Calculated properties

| crystal | symmetry | system | theory | remark | result |
|---|---|---|---|---|---|
| L12 TiPd3 | Pm-3m | - | LDA | - | density of electronic states g(E) within roughly 0.2 eV on either side of the Fermi level 0.539 states/eV per atom; average band velocity magnitude at EF 2.154 10⁵ m/s |
| antiperovskite Ti3AlC | - | +1.5% uniaxial strain along [110] | PBEsol | - | density of electronic states g(E) within roughly 0.2 eV on either side of the Fermi level 0.596 states/eV per atom; strain energy 2.355 meV/atom; σ_uniaxial (tensile > 0) 3.537 GPa |
| BaVO2 | R-3m | - | MS-B86bl | not the ground state | density of electronic states g(E) within roughly 0.2 eV on either side of the Fermi level 0.930 states/eV per atom; average band velocity magnitude at EF 0.729 10⁵ m/s; electron spin polarization in an energy window around EF 87.91 %; largest single-site spin moment (m_max) 2.422 Bohr magnetons |
| AlLaRu2Ge2 | P4mm, #99 | - | HSE06 | - | density of electronic states g(E) within roughly 0.2 eV on either side of the Fermi level 0.462 states/eV per atom |
| Ti5Ir3 | P4/mmm, #123 | - | AM05 | - | density of electronic states g(E) within roughly 0.2 eV on either side of the Fermi level 0.678 states/eV per atom |
| Mg2ScZn | P4mm, #99 | - | r2SCAN+SOC | - | density of electronic states g(E) within roughly 0.2 eV on either side of the Fermi level 0.719 states/eV per atom |
| MgIrZn | Amm2, #38 | - | r2SCAN | - | density of electronic states g(E) within roughly 0.2 eV on either side of the Fermi level 0.236 states/eV per atom; orientationally averaged unscreened plasma frequency 4.980 eV; bulk resistivity × MFP, directional mean 15.68 10⁻¹⁶ Ω m² |
| CaYB4 | P6/mmm, #191 | - | optB88-vdW | - | density of electronic states g(E) within roughly 0.2 eV on either side of the Fermi level 0.263 states/eV per atom |